Calculated properties

When the (110) facet of Ni$_2$VZn (P4/mmm) (7.2 Å thick film) is calculated with HSE, the DOS near E$_F$ (about ±0.2 eV) is 0.504 states/eV per atom.
When Ta3Te2 (I4/mmm) is calculated with rVV10, the DOS near E$_F$ (about ±0.2 eV) is 0.517 states/eV per atom, the G$_H$ is 28.57 GPa, the Hill Young's modulus E$_H$ is 74.83 GPa, the elastic tensor component C$_{11}$ is 187.6 GPa, the elastic tensor component C$_{12}$ is 73.99 GPa and the elastic tensor component C$_{13}$ is 24.50 GPa.
When Nb5Mo4 (I4/mmm) is calculated with BEEF-vdW, the DOS near E$_F$ (about ±0.2 eV) is 0.664 states/eV per atom.
We ran rVV10 on Hf$_2$Se$_6$Ta (C2/m) and found that its DOS near E$_F$ (about ±0.2 eV) is 0.341 states/eV per atom, its G$_H$ is 17.72 GPa, its Hill Young's modulus E$_H$ is 45.78 GPa and its polycrystalline Poisson's ratio ν (Hill average) is 0.292.
We ran r²SCAN on a (100) film of Co3Ga (about 7 Å thick, with Sn for the outermost Ga) and found that its DOS near E$_F$ (about ±0.2 eV) is 0.636 states/eV per atom, its electron spin polarization in an energy window around E$_F$ is -56.07 % and its maximum atom-resolved spin moment is 1.875 Bohr magnetons.
When the (100) facet of AuHfN (I4/mmm) (5.8 Å thick film) is calculated with GGA-PBEsol (remark: doubtful), the DOS near E$_F$ (about ±0.2 eV) is 0.165 states/eV per atom.
When BaBiY (I4/mmm) is calculated with MVS, the DOS near E$_F$ (about ±0.2 eV) is 1.315 states/eV per atom.
When the (100) facet of Al$_5$BaZn$_2$ (Immm) (6.3 Å thick film) is calculated with r²SCAN (remark: doubtful), the DOS near E$_F$ (about ±0.2 eV) is 0.417 states/eV per atom.
When the (100) facet of ordered SnSi$_{1.5}$Ge$_{1.5}$C (I$\bar{4}$m2) (7.5 Å thick film) is calculated with HSE, the DOS near E$_F$ (about ±0.2 eV) is 0.181 states/eV per atom.
When the (110) facet of RuTa$_2$ (P4/mmm) (9.0 Å thick film) is calculated with GGA-PBEsol, the DOS near E$_F$ (about ±0.2 eV) is 0.926 states/eV per atom.
When the (101) facet of Ba$_2$La$_4$O$_2$Sb$_3$ (I4/mmm) (9.7 Å thick film) is calculated with BEEF-vdW, the DOS near E$_F$ (about ±0.2 eV) is 0.749 states/eV per atom.
When a (110) film of Nb2IrPd (about 8 Å thick, with Ti for the outermost Nb) is calculated with vdW-DF2, the DOS near E$_F$ (about ±0.2 eV) is 0.827 states/eV per atom.
When the (100) facet of AlIr$_2$SrTa (I$\bar{4}$m2) (6.3 Å thick film) is calculated with vdW-DF-cx, the DOS near E$_F$ (about ±0.2 eV) is 0.659 states/eV per atom.
When the (100) facet of Ga$_2$IrRuSr (I$\bar{4}$m2) (8.5 Å thick film) is calculated with MS1, the DOS near E$_F$ (about ±0.2 eV) is 0.707 states/eV per atom.
When Ge$_2$YZn$_2$ (Cmcm) is calculated with HSE, the DOS near E$_F$ (about ±0.2 eV) is 0.245 states/eV per atom.
We ran GGA-PBEsol on the (001) facet of Ag$_2$Al$_2$Cu$_3$ (C2/m) (6.9 Å thick film) and found that its DOS near E$_F$ (about ±0.2 eV) is 0.283 states/eV per atom.
When the (001) facet of CuPtZn$_3$ (C2/c) (6.5 Å thick film) is calculated with r²SCAN, the DOS near E$_F$ (about ±0.2 eV) is 0.314 states/eV per atom.
When the (100) facet of Pt$_8$Zr (I4/mmm) (8.4 Å thick film) is calculated with GGA-PBEsol (remark: doubtful), the DOS near E$_F$ (about ±0.2 eV) is 1.225 states/eV per atom.
When a (0001)-oriented film of Li$_2$NiO$_2$ (roughly 10 Å in thickness, outermost Li sites occupied by Ag) is calculated with HSE, the DOS near E$_F$ (about ±0.2 eV) is 0.138 states/eV per atom, the electron spin polarization in an energy window around E$_F$ is 75.37 % and the maximum atom-resolved spin moment is 1.652 Bohr magnetons.
When the (001) surface of Fe3Pt2Pd (P2/m) (13.0 Å film) is calculated with r²SCAN, the DOS near E$_F$ (about ±0.2 eV) is 0.662 states/eV per atom, the electron spin polarization in an energy window around E$_F$ is -57.44 % and the maximum atom-resolved spin moment is 3.277 Bohr magnetons.
When a (311) film of IrSn2 (about 8 Å thick) is calculated with GGA-PBEsol, the DOS near E$_F$ (about ±0.2 eV) is 0.756 states/eV per atom.
We ran GGA-PBEsol on a (10$\bar{1}$0)-oriented film of AlSr (roughly 12 Å in thickness, outermost Al sites occupied by Zn) and found that its DOS near E$_F$ (about ±0.2 eV) is 0.881 states/eV per atom.
We ran r²SCAN+rVV10 on TaCrN (P31m) and found that its DOS near E$_F$ (about ±0.2 eV) is 0.626 states/eV per atom.
We ran HSE on the (11$\bar{2}$0) facet of La$_3$P$_2$S (P$\bar{3}$m1) (6.3 Å thick film) and found that its DOS near E$_F$ (about ±0.2 eV) is 0.347 states/eV per atom.
When a (100)-oriented film of AlMg$_2$Zn$_2$ (~13 Å thick, indexed on the ordered crystal's axes, outermost Mg replaced by In) is calculated with r²SCAN, the DOS near E$_F$ (about ±0.2 eV) is 0.388 states/eV per atom.
We ran GGA-PBEsol on GaLaPd$_2$ (R$\bar{3}$m) and found that its DOS near E$_F$ (about ±0.2 eV) is 0.512 states/eV per atom and its mean Fermi velocity ⟨v$_F$⟩ is 5.333 10⁵ m/s.
We ran GGA-PBEsol on Ti2NbSi6 (C222) and found that its DOS near E$_F$ (about ±0.2 eV) is 0.307 states/eV per atom, its G$_H$ is 138.7 GPa, its Hill Young's modulus E$_H$ is 325.3 GPa, its polycrystalline Poisson's ratio ν (Hill average) is 0.173, its aggregate compressional wave velocity V$_P$ is 8.635 km s⁻¹ and its polycrystalline shear wave velocity is 5.430 km s⁻¹.
When the (100) facet of CoSnY (Pnma) (7.2 Å thick film) is calculated with r²SCAN, the DOS near E$_F$ (about ±0.2 eV) is 0.534 states/eV per atom.
When the (110) facet of Fe$_2$La$_2$NP$_2$ (C2/m) (6.9 Å thick film) is calculated with r²SCAN, the DOS near E$_F$ (about ±0.2 eV) is 0.631 states/eV per atom.
When the (100) facet of Fe$_2$Ni$_2$Pd (P4/mbm) (6.7 Å thick film) is calculated with PBEsol+SOC, the DOS near E$_F$ (about ±0.2 eV) is 0.981 states/eV per atom, the maximum atom-resolved spin moment is 2.977 Bohr magnetons and the max. abs. orbital moment on a single atom is 0.074 Bohr magnetons.
When the (100) surface of ScNi2P2 (I4/mmm) (5.6 Å film) is calculated with vdW-DF, the DOS near E$_F$ (about ±0.2 eV) is 0.659 states/eV per atom.
When the (010) facet of BRu (Immm) (4.9 Å thick film) is calculated with r²SCAN, the DOS near E$_F$ (about ±0.2 eV) is 0.701 states/eV per atom.